Computed values

Ba₂ZnSeO₆ (Fm-3m) (biaxially strained by -1.2% in the (001) plane) was studied in B1WC, where its calculated smallest direct gap equals 1.250 eV, its energy relative to the unstrained cell equals 1.910 meV/atom and its mean in-plane stress, positive in tension equals -2.048 GPa.

Ti2Pt2PbSi (R3m) was studied in vdW-DF-cx, where its formation energy equals -0.66 eV per atom.